Computed values

MACE-MPA-0 (machine-learned potential) predicts that Fe2CoPdNi4 in P4/mmm (1 + 1 superlattice) has a Hill-averaged shear modulus GH of 90.27 GPa, a Hill-averaged Young's modulus of 234.5 GPa, an elastic stiffness constant C11 of 329.1 GPa, an elastic stiffness constant C12 of 92.00 GPa, an elastic stiffness constant C13 of 155.5 GPa and an elastic stiffness constant C33 of 286.4 GPa.